Simulation summary

TiVO4 (Cmmm), +2% biaxial strain in the (001) plane by DFT (PBE) => maximum first-shell O–neighbour separation r_max 2.074 Å, lattice strain Δd/d_0 of the (001) planes -1.068 %
BaTiO3 (Amm2), +2% biaxial strain in the (001) plane by DFT-LDA => maximum first-shell O–neighbour separation r_max 2.122 Å, lattice strain Δd/d_0 of the (001) planes -0.980 %
CrPtO₂ (C2/m, no. 12), (010)-plane biaxial strain: +2% by DFT (PBEsol) => maximum first-shell O–neighbour separation r_max 2.037 Å, lattice strain Δd/d_0 of the (010) planes -1.746 %
CoZnO₂ (Cm, no. 8), (001)-plane biaxial strain: -2.25% by DFT (PBEsol) => maximum first-shell O–neighbour separation r_max 1.974 Å, lattice strain Δd/d_0 of the (001) planes 2.142 %
LaPb₂NbO₆ (Amm2, no. 38), (001)-plane biaxial strain: +0.75% by DFT (PBE) => maximum first-shell O–neighbour separation r_max 2.760 Å, lattice strain Δd/d_0 of the (001) planes -1.039 %
GeSiO4 (C2), +2% biaxial strain in the (010) plane by DFT (PBE) => maximum first-shell O–neighbour separation r_max 1.772 Å, lattice strain Δd/d_0 of the (010) planes -0.288 %
InAlO₃ (Imma, no. 74), (010)-plane biaxial strain: -2% by DFT (PBE) => maximum first-shell O–neighbour separation r_max 2.049 Å, lattice strain Δd/d_0 of the (010) planes 1.766 %
ordered Ge₀.₇₅Si₀.₂₅O₂ (C2/m, no. 12), uniaxial [100] strain of +1.5% by DFT (PBEsol) => maximum first-shell O–neighbour separation r_max 1.935 Å, mean lateral strain ε_lat -0.470 %